Computed values

Crystal, Space group, Case, Theory, Result
La2ZrS5, Pnma, electrons, r2SCAN with spin–orbit coupling, Seebeck coefficient at 600 K (doping 1e+18 per cm³) -564 μV/K; Seebeck coefficient at 600 K (doping 1e+19 per cm³) -368 μV/K; Seebeck coefficient at 600 K (doping 1e+20 per cm³) -182 μV/K; Seebeck coefficient at 600 K (doping 1e+21 per cm³) -56 μV/K
silver gallium telluride (AgGaTe2), P-4m2, negative charge carriers (e⁻), HSE06 with spin–orbit coupling, Seebeck coefficient at 600 K (doping 1e+18 per cm³) -306 μV/K; Seebeck coefficient at 600 K (doping 1e+19 per cm³) -190 μV/K; Seebeck coefficient at 600 K (doping 1e+20 per cm³) -98 μV/K